According to hybrid DFT (HSE06), F_i in gallium antimonide (GaSb) (lowest-energy state along the hop path) (remark: not checked against measurements) has a relaxation volume of the defect with charge -1, electron chemical potential at the VBM of 3.9 Å³ and a relaxation volume in charge state -1 with the Fermi level at the conduction band minimum of -20.5 Å³.

According to DFT (PBEsol), Sb_i in wurtzite BeO (lowest-energy state along the hop path) (remark: a rival form or path lies close; not checked against measurements) has a relaxation volume of the defect with charge -1, electron chemical potential at the VBM of 35.3 Å³ and a relaxation volume in charge state -1 with the Fermi level at the conduction band minimum of 27.6 Å³.

According to DFT (r2SCAN), the (La_Hf–N_O) defect complex in hafnium zirconium oxide (HfZrO4) in Pc (ordered alloy, lowest-energy configuration for each charge state) (remark: the pair may not be bound; not checked against measurements) has a relaxation volume of the defect with charge -2, electron chemical potential at the VBM of 18.7 Å³, a relaxation volume in charge state -2 with the Fermi level at the conduction band minimum of 14.5 Å³, a rate of change of the formation energy with equibiaxial tensile strain in (001), charge -2, Fermi level at the top of the valence band of -311 meV/% and a formation energy change per unit tensile strain under [100] uniaxial stress, q = -2, E_F at the valence band maximum of -44 meV/%.

According to DFT (r2SCAN), P interstitial migration in Ti-Al compound TiAl3 in I4/mmm (P kick-out mechanism on the Al sublattice, rate-limiting saddle for three-dimensional diffusion, 5 Al and 2 Ti around P, host Al relaxed off-site) (remark: rough, from a coarse k-mesh) has a defect relaxation volume of 23.3 Å³.

According to DD-r2SCAN, Mg on Si's site next to Sc on Si's site in 4H-SiC in P63mc (in its lowest form at each charge) (remark: the spin is unsure; not checked against measurements) has a defect relaxation volume for q = 0 of 16.9 Å³, a biaxial strain coefficient of the formation energy, (001) plane, tensile strain positive, charge state q = 0 of -488 meV/%, a dE_f/dε for uniaxial stress ∥ [100] (ε > 0 in tension, q = 0, min. over orientations) of -195 meV/% and a strain derivative of the defect formation energy for uniaxial stress along [100] (tensile strain positive), charge state 0, maximum over defect orientations of -194 meV/%.

At the hybrid DFT (HSE06) level, the (Ti_Zr–F_i) defect complex in monoclinic ZrO2 (lowest-energy configuration for each charge state) (remark: not checked against measurements) shows a relaxation volume of the defect with charge -2, electron chemical potential at the VBM of -0.7 Å³ and a relaxation volume in charge state -2 with the Fermi level at the conduction band minimum of 0.5 Å³.

At the hybrid DFT (HSE06) level, the (Mg_Sc–V_O) defect complex in cubic Sc2O3 (lowest-energy configuration for each charge state) (remark: not checked against measurements) shows a defect relaxation volume for q = 0 of -1.3 Å³.

At the DD-r2SCAN level, Ge on Al's site next to Zr on Al's site in α-Al2O3 in R-3c (in its lowest form at each charge) (remark: not checked against measurements) shows a relaxation volume of the defect with charge -1, electron chemical potential at the VBM of 23.5 Å³ and a relaxation volume in charge state -1 with the Fermi level at the conduction band minimum of 15.4 Å³.